First-principles data

Calculations on an O atom (bonded to 1 In, 1 Ga and 1 Zn; to 1 In, 1 Ga and 2 Zn without the defect; 2.54 Å from the defect) at an O vacancy (charge 0; the missing O was bonded to 1 Ga and 3 Zn; nearest metals Zn at 1.5 Å, Zn at 1.6 Å, Zn at 1.9 Å, Ga at 2.6 Å and Zn at 3.1 Å) in In-Ga-Zn oxide (amorphous, 1:3:6 metal atomic ratio) with LAK on r2SCAN geometries (remark: such values missed their lab check; a learned potential made the glass; includes a lasting rearrangement of the glass) yield a quadrupole coupling C_Q of ¹⁷O of 4.52 MHz.
With r2SCAN + Boltzmann transport with a constant mean free path, we obtain for Mo6AgTe6 (space group No. 12) (r2SCAN-relaxed structure, b < c < a) (remark: this method missed its lab check; without dispersion, so weakly bound layers or chains may lie too far apart; the mean Hall coefficient's sign depends on the scattering that is assumed; so anisotropic that a polycrystal's value can lie far from the mean) an ordinary weak-field Hall coefficient at 295 K (negative if electron-like) (averaged over directions) of 7.89 ×10⁻¹⁰ m³/C.
With ωB97M-V//r2SCAN+rVV10, we obtain for BMe3 adsorbed on Si(100)-(2×1), with one OH and one H on each dimer, and every OH on the same side of the row (molecular adsorption, coverage 0.85 nm⁻²) (remark: not checked against measurements) an adsorption energy (negative if bound) of -0.59 eV.
With LDA on r2SCAN+rVV10 geometries, we obtain for a shorted capacitor of wurtzite GaN (0001) between Ag(111) electrodes (8 cation planes thick, fcc Ag strained to fit the film, abrupt single-domain model) (remark: the same calculation in r2SCAN+rVV10 missed its lab check; includes any change in the interface's bonding) a change in the electron barrier on polarization switching (pointing away from the electrode minus toward it) of 0.80 eV.
Calculations on P42/nmc HfO2 containing 6.25 cation% Y, 6.25 cation% Sc and compensating vacancies on 3.12% of O sites (stress-free, Hf28Y2Sc2O62 SQS supercell, one configuration) with r2SCAN+rVV10 (remark: the tetragonal cell is distorted, and is tetragonal only on average) yield a volume per cation site of 33.19 Å³.
With r²SCAN, we obtain for polar orthorhombic (Pca21) Hf0.5Zr0.5O2 with Mg on 6.25% of the cation sites and compensating vacancies on 3.12% of the O sites ((001) film at 0% biaxial strain, one quasi-random Hf15Zr15Mg2O62 cell) (remark: not checked against measurements) a lattice constant a of 5.236 Å, a lattice constant b of 5.056 Å and a lattice constant c of 5.091 Å.
With HSE06 on r2SCAN+rVV10 geometries, we obtain for an anatase cell of 16 TiO2 units in which lutetium replaces 2 of the titanium atoms and 1 oxygen atom is missing (relaxed to zero stress, lowest-energy configuration sampled) (remark: the same calculation in r2SCAN+rVV10 missed its lab check; the rutile cell can't hold a distortion that may lower it; these methods wrongly put other TiO2 phases below rutile) an energy relative to the rutile phase of -74.7 meV per formula unit.
Calculations on an O atom (bonded to 1 In, 1 Ga and 2 Zn; 3.09 Å from the defect) at an O vacancy (charge +2; the missing O was bonded to 2 In and 2 Zn; nearest metals In at 2.4 Å, Zn at 2.5 Å, Zn at 2.5 Å, In at 2.7 Å and Zn at 3.0 Å) in In-Ga-Zn oxide (amorphous, 5:1:3 metal atomic ratio) with r²SCAN (remark: such values missed their lab check; a learned potential made the glass) yield a quadrupole coupling C_Q of ¹⁷O of 2.62 MHz and a field-gradient asymmetry η of 0.75.
Calculations on O_i in a-In-Ga-O (In:Ga = 1:1) (mean over 5 sites with 2 In + 2 Ga around the defect's anion, Fermi level at the conduction band minimum, against ½O2) with HSE (remark: a learned potential made the glass; not checked against measurements, and a related check on crystals missed) yield a formation energy (charge -2) of -0.79 eV.
Calculations on the reaction RhF6(g) + Al(CH3)3(g) + 3 H2(g) → RhAl(s) + 3 CH3(g) + 6 HF(g) with rev-vdW-DF2 (remark: this method missed its lab check, putting depositions too far uphill) yield an electronic reaction energy of -4.06 eV, a reaction free energy with each gas at 1 bar (200 °C) of -6.71 eV, a reaction free energy with each gas at 1 bar (300 °C) of -7.29 eV and a reaction free energy with each gas at 1 bar (400 °C) of -7.86 eV.
Calculations on an In atom (bonded to 5 O; to 6 O without the defect; 3.17 Å from the defect) at interstitial H (charge -1; as a hydroxyl; nearest metals Ga at 2.6 Å, In at 2.7 Å, In at 2.8 Å, In at 2.9 Å and Zn at 2.9 Å) in In-Ga-Zn oxide (amorphous, 1:4:1 metal atomic ratio) with r²SCAN (remark: not checked against measurements; a learned potential made the glass; metals trap two of the electrons, and in HSE06 such forms are almost never as stable as charge +1; includes a lasting rearrangement of the glass; without the cell's charged background, about 0.2 eV higher per unit of positive charge; with the core hole its sign may differ) yield an initial-state In 1s binding-energy shift (relative to its element's mean in the defect-free film) of -0.03 eV and an initial-state In 1s binding-energy shift (relative to the same atom without the defect) of 0.29 eV.
With rev-vdW-DF2, we obtain for the reaction CH3C(CH2)CH3* → CH3C(CH2)CH2* + H* on Al-terminated RuAl(100) precovered with 1.9 tmm per nm² (1.07 nm² cell, tmm: trimethylenemethane) a C-H distance in the transition state (breaking bond) of 1.69 Å, a magnitude of the transition state's imaginary frequency (rigid slab) of 722 cm-1, a net Bader charge on the adsorbate in the transition state of -1.43 e and a zero-point correction to the forward barrier of -0.14 eV.
Calculations on a Ga atom (neighbours O at 1.83, 1.83, 1.88 and 1.98 Å; nearest metal Ga at 2.81 Å; 2.06 Å from the defect) at an O vacancy (charge +1; the missing O was bonded to 1 In and 2 Ga; nearest metals Ga at 2.1 Å, In at 2.1 Å, Ga at 2.6 Å, Ga at 2.9 Å and Ga at 3.4 Å) in amorphous In-Ga oxide (In:Ga = 1:5) with HSE06 on r2SCAN geometries (remark: not checked against measurements; a learned potential made the glass; it may ionize in a larger cell; this method's Ga and In couplings were 30 to 70% too small in two measured radicals; the isotropic part lacks core polarization; this form is never the stable one in HSE06) yield an isotropic ⁶⁹Ga hyperfine coupling of 405 MHz, a principal ⁶⁹Ga hyperfine value (smallest in size) of 393 MHz, a principal ⁶⁹Ga hyperfine value (middle in size) of 395 MHz and a principal ⁶⁹Ga hyperfine value (largest in size) of 428 MHz.
Calculations on the gas-phase dissociation Me2S2⁻ → CH3SSCH2 + H⁻ (parent molecule: dimethyl disulfide) with ωB97M-V//ωB97X-D3(BJ) (remark: not checked against measurements) yield a dissociation energy at 0 K of 3.36 eV.
With HSE06 ΔSCF on r2SCAN+rVV10 geometries, we obtain for a surface O atom (bonded to Sn, and to Hf of the adsorbate; level with the adsorbate-free surface's top heavy atom) beside the adsorbed product of the step O-H* + HfCl4 → O-HfCl3* + HCl on hydroxylated rutile SnO2(110), with 4.7 terminal OH and 4.7 bridging OH per nm² (surface coverage 0.78 nm⁻²) (remark: its lab check passed, but had no case like this; the product may have lower forms) a core-level O 1s binding energy (from the vacuum level of the adsorbate-free surface, calibrated to one measured line) of 535.19 eV and a core-level O 1s binding-energy shift (relative to the substrate's own line) of -0.84 eV.
Calculations on a lone iridium adatom at an A step on Ir(111) whose edge has silver in every second site with r2SCAN+rVV10 (remark: this method missed its lab check on metal adatoms; the added element's arrangement is assumed; one such structure, met by chance) yield an adsorption energy from the free atom, once it has entered or rearranged the surface of -8.017 eV.
With HSE, we obtain for vacancy-compensated Sm-doped Pca2₁ HfO2, Sm on 6.25% of cation sites and vacancies on 1.56% of O sites (no applied stress, random alloy modelled by one Hf30Sm2O63 SQS, single-domain, axis convention: 1 the longest axis, 3 parallel to P on the fluorite-referenced branch) (remark: not checked against measurements) a piezoelectric constant d33 of -1.8 pm/V, a piezoelectric constant d31 of -3.9 pm/V, a piezoelectric constant d32 of -1.7 pm/V, a piezoelectric constant d15 of -4.1 pm/V, a piezoelectric constant d24 of 5.4 pm/V and a piezoelectric constant d33,f of a clamped film (along c) of -3.41 pm/V.
With r²SCAN, we obtain for Te on O's site in beta-Ga2O3 (space group C2/m) (on the O site with 3 Ga neighbours at a mean 1.91 Å, net spin 1 μB at charge +5 and 0 μB at charge +4) (remark: it has rearranged away from the named sites; one charge is never the lowest (negative U); the same atoms are lower as another defect; an unsure charge correction; this method missed its lab check) a transition level above valence band (+5/+4) of 0.30 eV and a transition level below conduction band (+5/+4) of 2.72 eV.
Calculations on Al(CH3)2* → Al(CH3)* + CH3* on Mo(111) with harmonic transition-state theory on rev-vdW-DF2 (remark: this method missed its lab check on barriers) yield a log10 of the forward rate constant in s⁻¹ (200 °C) of 8.7, a log10 of the forward rate constant in s⁻¹ (300 °C) of 9.3, a log10 of the forward rate constant in s⁻¹ (400 °C) of 9.8 and a log10 of the backward rate constant in s⁻¹ (300 °C, per site at unit coverages) of 8.5.
Calculations on the gas-phase reaction VF4 + NH3 → VF3(NH2) + HF with PBE0-D3(BJ) (remark: not checked against measurements) yield a reaction enthalpy at 298 K of 40.7 kJ/mol and a reaction entropy at 298 K and 1 bar of 3 J/(mol K).
Calculations on the Nb(CH3)3Cl···SiH3Cl product complex formed by gas-phase abstraction from Nb(CH3)3Cl2 by SiH3 (S = 1/2) with ωB97X-D3(BJ) yield an entropy at 298 K and 1 bar relative to the separated reactants of -147.3 J/(mol K), a Nb-Si distance (additional bond between the two reactants) of 2.78 Å, a Nb-Si Mayer bond order (additional bond between the two reactants) of 0.33, a Nb-H distance (additional bond between the two reactants) of 2.33 Å, a Nb-H Mayer bond order (additional bond between the two reactants) of 0.13 and a total Hirshfeld charge on the first reactant's atoms of -0.15 e.
With PBEsol on HSE06 geometries, we obtain for the model's 36 O atoms bonded to one C and one Si in the amorphous SiO2 in a stack of SiO2 on diamond(111) (remark: atoms' shifts narrowly missed their lab check; one small model of the interface) a mean initial-state O 1s binding-energy shift (relative to the mean line inside the amorphous SiO2) of -0.83 eV, a lowest initial-state O 1s binding-energy shift (relative to the mean line inside the amorphous SiO2) of -1.06 eV and a highest initial-state O 1s binding-energy shift (relative to the mean line inside the amorphous SiO2) of -0.58 eV.
Calculations on the gas-phase reaction Al(OEt)3 + HF → AlF(OEt)2 + EtOH with PBE0-D3(BJ) (remark: not checked against measurements) yield a reaction enthalpy at 298 K of -43.8 kJ/mol and a reaction entropy at 298 K and 1 bar of 39 J/(mol K).
With harmonic transition-state theory on optB88-vdW//rev-vdW-DF2, we obtain for the reaction Si3H8* → SiH3SiH2* + SiH3* on Si-terminated tetragonal MoSi2(112) precovered with 16.9 Si per nm² (1.24 nm² cell) (remark: the same calculation in rev-vdW-DF2 missed its lab check on clean surfaces' barriers; the layer has a lower arrangement that the search missed; the surface itself rearranges; counts from the reactant's rearranged layer) a log10 of the reaction probability per collision from the gas (300 °C) of -5.4.
With transition-state theory with Eckart tunneling on ωB97M-V//ωB97X-D3(BJ), we obtain for the gas-phase reaction Rh(acac) + H2 → RhH2(acac) (acac: acetylacetonate) (remark: this method missed its lab check on rates; in ωB97M-V at 300 °C it's limited by collisions, so only an upper bound; a ground state's spin is unsure; a lower saddle may exist; needs a change of spin, so may be far slower; overstated, as the saddle lies below the reactants; may be far slower at low pressure) a log10 of the reaction probability per collision (100 °C, singlet path, high-pressure limit) of 0.0, a log10 of the reaction probability per collision (200 °C, singlet path, high-pressure limit) of 0.0, a log10 of the reaction probability per collision (300 °C, singlet path, high-pressure limit) of -0.1 and a log10 of the reaction probability per collision (400 °C, singlet path, high-pressure limit) of -0.2.
With harmonic transition-state theory on optB88-vdW//rev-vdW-DF2, we obtain for the step with initial state cyclo[C(C(CH2)(CH3))CHCHC(CH2)CHCH]* and final state cyclo[C(C(CH)(CH3))CHCHC(CH2)CHCH]* + H* on Ru (0001) (remark: the same calculation in rev-vdW-DF2 missed its lab check on barriers) a log10 of the forward rate constant in s⁻¹ (200 °C) of 8.2, a log10 of the forward rate constant in s⁻¹ (300 °C) of 9.1, a log10 of the forward rate constant in s⁻¹ (400 °C) of 9.7 and a log10 of the backward rate constant in s⁻¹ (300 °C, per site at unit coverages) of 6.6.
With LAK on r2SCAN geometries, we obtain for an O atom (bonded to 2 In, 1 Ga and 1 Zn; 2.91 Å from the defect) at interstitial H (charge +1; as a hydroxyl; nearest metals Ga at 2.4 Å, In at 2.6 Å, In at 2.6 Å, In at 2.9 Å and Ga at 3.2 Å) in amorphous In-Ga-Zn oxide (In:Ga:Zn = 4:1:1) (remark: such values missed their lab check; a learned potential made the glass; the sign means little, as η is near 1) a quadrupole coupling C_Q of ¹⁷O of -4.08 MHz.
Calculations on Ge–H bond scission by HF2⁻(aq) in the Ge(GeH3)(OH)2-H cluster model of germanium (3 added explicit waters, c(etchant) = 1 mol/L, direct no-adduct path instead of the lowest path located) with PBE0-D3(BJ)/SMD//B3LYP-D4 (remark: this method missed its lab check; ωB97M-V's barriers for Ge and SiGe are far above those from measured etch rates) yield a Gibbs energy barrier at 25 °C (largest rise from the reactants or any minimum reached first) of 116.6 kJ/mol.
With CCSD(T)//PBE0-D3(BJ), we obtain for the gas-phase reaction CBr3 → CBr2 + Br a bond dissociation enthalpy at 298 K of 217.0 kJ/mol.
Calculations on an In atom (bonded to 6 O; 3.93 Å from the defect) at interstitial H (charge -1; as H on metal; nearest metals Ga at 1.6 Å, Zn at 1.8 Å, Zn at 2.9 Å, Zn at 3.2 Å and Zn at 3.3 Å) in amorphous InGaZnO4 with r²SCAN (remark: such values missed their lab check, which had only other elements; a learned potential made the glass; the structure isn't a minimum in HSE06; usually not the lowest form at this charge) yield a quadrupole coupling C_Q of ¹¹⁵In of 119 MHz and a field-gradient asymmetry η of 0.89.
With RPBE, we obtain for the Σ3 [1-10] (110)/(114) asymmetrical tilt grain boundary in bcc niobium (remark: the same calculation in r2SCAN missed its lab check) a grain boundary energy of 1.023 J/m².
Calculations on an O atom (bonded to 4 In; 3.32 Å from the defect) at interstitial H (charge -1; as a hydroxyl; nearest metals In at 2.7 Å, In at 2.7 Å, In at 3.0 Å, In at 3.3 Å and In at 3.5 Å) in In-Ga-Zn oxide (amorphous, 3:1:1 metal atomic ratio) with r²SCAN (remark: not checked against measurements; a learned potential made the glass; it may ionize in a larger cell; metals trap two of the electrons, and in HSE06 such forms are almost never as stable as charge +1; without the cell's charged background, about 0.2 eV higher per unit of positive charge; with the core hole its sign may differ) yield an initial-state O 1s binding-energy shift (relative to its element's mean in the defect-free film) of -0.14 eV and an initial-state O 1s binding-energy shift (relative to the same atom without the defect) of -0.12 eV.